With r2SCAN-D4//ωB97X-D3(BJ), we obtain for the gas-phase dissociative ionization e⁻ + FeH(CO)2 → Fe(CO)2⁺ + H + 2 e⁻ (remark: not checked against measurements; a ground state's spin is unsure) a thermochemical onset at 0 K of 9.17 eV.
With r2SCAN+rVV10, we obtain for one In atom on free-standing monolayer h-BN with a single B vacancy (remark: not checked against measurements; leaving the opening costs more) a penetration barrier through the sheet from the landing site of 1.19 eV.